Crystal	Space group	Case	Theory	Result
tetragonal ScHf3C3N	No. 107	-	DFT (r2SCAN)	enthalpy of formation -1.3 eV atom⁻¹
tetragonal AgCu2TaS4	No. 111	-	hybrid DFT (HSE06)	enthalpy of formation -0.7 eV atom⁻¹
orthorhombic ZrSn2	No. 70	(010) surface	DFT (r2SCAN)	surface energy 1.1 J/m2
double perovskite Ba2YSbO6	-	H_i	derived from HSE06, and from the study of a defect (r2SCAN, against HSE06's band edges)	defect formation energy of hydrogen in the +1 charge state at the hydrogen donor transition level 2.65 eV
tetragonal NiGeTeO6	No. 102	-	r2SCAN+U	B0 212 GPa
orthorhombic Na2MgCl4	No. 55	-	r2SCAN+rVV10	enthalpy of formation -2.2 eV atom⁻¹
trigonal SrAlGeH	No. 156	-	DFT (r2SCAN)	enthalpy of formation -0.6 eV atom⁻¹
CoAlGe	P21/m	-	DFT (r2SCAN)	net magnetization 0.0 Bohr magnetons per atom